First-principles data

DFT-r2SCAN predicts that PrAg2Ge2 [I4/mmm] (remark: 4f moments left out) has a net moment of 0.00 μB per atom.
DFT-r2SCAN gives KVTeO5 [P21/c] an electron self-trapping energy of 1.25 eV, a depth of the self-trapped electron's level of 2.62 eV and a depth of the level of an electron self-trapped on V of 2.62 eV.
DFT-r2SCAN predicts that K2Zn(SO3)2 [R-3m] has a volume of 19.6 Å³ per atom.
DFT-PBE predicts that a (010) slab of Ba2La7In3N3 [Cmmm] has a surface energy of 0.52 J/m².
r2SCAN+rVV10 gives a (001) slab of LaCu2Ge2 [I4/mmm] a work function of 2.64 eV.
DFT-r2SCAN predicts that EuCo2As2 [I4/mmm] (remark: the magnetic order is undecided) has a size of the spin polarisation at Fermi level of 27 % and a lead of parallel spins over the best other order of 3 meV per magnetic atom.
DFT-r2SCAN gives Mg2ZnCl6 [P-31m] an energy of formation of -1.89 eV per atom.
DFT-r2SCAN gives BaAuSn [Pnma] a volume of 28.9 Å³ per atom.